Q: What does DFT (LDA) give for C15 ThIr$_{2}$?
A: The density of states within about 0.2 eV of the Fermi level is 0.930 states/eV per atom.

Task: estimate the DFT (PBE) result for orthorhombic W$_{3}$Ge$_{2}$Si$_{4}$ (Fmm2, no. 42) (under biaxial strain of +1.6% in the (010) plane, other dimensions fixed) (remark: doubtful).
Answer: density of states within about 0.2 eV of the Fermi level 0.150 states/eV per atom

Task: estimate the r2SCAN+rVV10 result for S2 Se2 V1 W1 (P-6m2).
Answer: density of states within about 0.2 eV of the Fermi level 0.058 states/eV per atom, spin polarisation near the Fermi level -42.06 % and largest spin moment on one atom 1.050 μB

Task: estimate the DFT (PBE) result for a two-dimensional crystal of Hf$_{3}$TaS$_{6}$Se$_{2}$ (in-plane strain: +6%, biaxial).
Answer: density of states within about 0.2 eV of the Fermi level 0.460 states/eV per atom, energy relative to the unstrained cell 72.19 meV/atom and mean in-plane stress, positive in tension 4.493 N/m

Q: What does DFT (r2SCAN) give for rock salt zirconium mononitride (Fm$\bar{3}$m, no. 225) (pressure: 10 GPa)?
A: The density of states within about 0.2 eV of the Fermi level is 0.314 states/eV per atom and the mean Fermi velocity is 10.70 10⁵ m/s.

Task: estimate the DFT (PBEsol) result for orthorhombic Mn$_{3}$Co$_{2}$Ni (Cmmm, no. 65).
Answer: density of states within about 0.2 eV of the Fermi level 0.794 states/eV per atom, spin polarisation near the Fermi level 60.72 % and largest spin moment on one atom 3.108 μB

Task: estimate the DFT (PBE) result for trigonal TiTaC (P3m1, no. 156).
Answer: density of states within about 0.2 eV of the Fermi level 0.998 states/eV per atom and mean Fermi velocity 2.595 10⁵ m/s

Q: What does DFT (LDA) give for monoclinic VCl$_{2}$Br$_{2}$ (Cm, no. 8) (pressure: 3 GPa)?
A: The density of states within about 0.2 eV of the Fermi level is 0.500 states/eV per atom, the spin polarisation near the Fermi level is 99.85 % and the largest spin moment on one atom is 1.168 μB.